PET-OMat-S (machine-learned potential) gives Zr₆TiVN₂ in #8 (remark: doubtful: the cell and its end members may not have kept one structure) an energy of mixing from Zr3TiN and Zr3VN in the C2/m structure of 5.509 meV/atom.